According to DD-RSH-CAM, substitutional titanium on the silicon site in α-trisilicon tetranitride (P31c) (on the 6c site with 4 N neighbours at a mean 1.74 Å) (remark: this method missed its lab check on levels) has a zero-phonon line for hole capture in charge state -1 of 4.24 eV, a reorganisation energy λ for hole capture by a centre of charge -1 of 0.81 eV, an average vibrational quantum for hole capture by a center of charge -1 of 109 meV, a lower bound on the HR factor for hole capture at charge -1 of 7.4, a classical barrier height E$_{b}$ for nonradiative h⁺ capture at q = -1 of 3.63 eV and a vertical emission energy for radiative hole capture by the -1 state of 3.43 eV.
According to DD-RSH-CAM, substitutional titanium on the zirconium site in ordered Hf$_{0.5}$Zr$_{0.5}$O$_{2}$ (P$\bar{1}$) (an ordered alloy) (remark: this method missed its lab check on levels) has a zero-phonon line for hole capture in charge state -1 of 4.14 eV, a reorganisation energy λ for hole capture by a centre of charge -1 of 1.11 eV, an average vibrational quantum for hole capture by a center of charge -1 of 75 meV, a lower bound on the HR factor for hole capture at charge -1 of 14.9, a classical barrier height E$_{b}$ for nonradiative h⁺ capture at q = -1 of 2.06 eV and a vertical emission energy for radiative hole capture by the -1 state of 3.03 eV.
At the HSE level, carbon in an interstitial position in BN (boron nitride) (F$\bar{4}$3m) (remark: a lower state may be missing; this method missed its lab check on levels) shows a no-phonon line energy for electron trapping by the defect in charge state +1 of 3.40 eV, a Franck-Condon shift d$_{FC}$ for capture of an electron by a center of charge +1 of 0.63 eV, a mean phonon energy E$_{ph}$ for capture of an electron by the +1 charge state of 144 meV, a lower limit of the Huang-Rhys parameter for electron capture at q = +1 of 4.4, a classical nonradiative multiphonon (NMP) barrier for electron capture in charge state +1 of 3.05 eV and a vertical emission energy for radiative electron capture by the +1 state of 2.77 eV.
At the HSE level, Ru on Ta's site in Ta3N5 (Cmcm) (on the 8f site with 6 N neighbours at a mean 2.09 Å) shows a zero-phonon line for hole capture in charge state -1 of 1.23 eV, a reorganisation energy λ for hole capture by a centre of charge -1 of 0.48 eV, an average vibrational quantum for hole capture by a center of charge -1 of 71 meV, a lower bound on the HR factor for hole capture at charge -1 of 6.8, a classical barrier height E$_{b}$ for nonradiative h⁺ capture at q = -1 of 0.29 eV and a vertical emission energy for radiative hole capture by the -1 state of 0.74 eV.
At the DD-RSH-CAM level, substitutional cerium on the indium site in ZnInGaO$_{4}$ (IGZO) (R3m) (remark: not checked against measurements) shows a zero-phonon line for hole capture in charge state 0 of 3.83 eV, a reorganisation energy λ for hole capture by a centre of charge 0 of 1.24 eV, an average vibrational quantum for hole capture by a center of charge 0 of 66 meV, a lower bound on the HR factor for hole capture at charge 0 of 18.8, a classical barrier height E$_{b}$ for nonradiative h⁺ capture at q = 0 of 1.35 eV and a vertical emission energy for radiative hole capture by the 0 state of 2.59 eV.
According to r2SCAN with HSE06 band edges, substitutional antimony on the aluminum site in rhombohedral aluminium trifluoride has a no-phonon line energy for electron trapping by the defect in charge state +1 of 6.34 eV, a Franck-Condon shift d$_{FC}$ for capture of an electron by a center of charge +1 of 1.89 eV, a mean phonon energy E$_{ph}$ for capture of an electron by the +1 charge state of 81 meV, a lower limit of the Huang-Rhys parameter for electron capture at q = +1 of 23.4, a classical nonradiative multiphonon (NMP) barrier for electron capture in charge state +1 of 2.61 eV and a 300 K emission peak width (FWHM) for capture of a CBM electron by the +1 charge state of 0.96 eV.
According to r2SCAN with HSE06 band edges, substitutional palladium on the hafnium site in o-hafnium(IV) oxide (Pca2$_{1}$) has a no-phonon line energy for electron trapping by the defect in charge state -1 of 3.18 eV, a Franck-Condon shift d$_{FC}$ for capture of an electron by a center of charge -1 of 1.17 eV, a mean phonon energy E$_{ph}$ for capture of an electron by the -1 charge state of 68 meV, a lower limit of the Huang-Rhys parameter for electron capture at q = -1 of 17.2, a classical nonradiative multiphonon (NMP) barrier for electron capture in charge state -1 of 0.87 eV and a 300 K emission peak width (FWHM) for capture of a CBM electron by the -1 charge state of 0.71 eV.
According to DD-RSH-CAM, substitutional iridium on the silicon site in 3C-carborundum has a zero-phonon line for hole capture in charge state 0 of 2.01 eV, a reorganisation energy λ for hole capture by a centre of charge 0 of 0.27 eV, an average vibrational quantum for hole capture by a center of charge 0 of 87 meV, a lower bound on the HR factor for hole capture at charge 0 of 3.1, a classical barrier height E$_{b}$ for nonradiative h⁺ capture at q = 0 of 2.81 eV and a vertical emission energy for radiative hole capture by the 0 state of 1.74 eV.